| Compound | Method | E_onset (α = 10 μm⁻¹) [eV] | Reflectance (589 nm) [%] | Index of refraction at 589 nm | Absorption index k at 589 nm | Index of refraction at 193 nm | Absorption index k at 193 nm |
|---|---|---|---|---|---|---|---|
| perovskite YbKF3 | HSE06 hybrid DFT | 9.623 | 2.899 | 1.410 | 0.000 | 1.471 | 0.000 |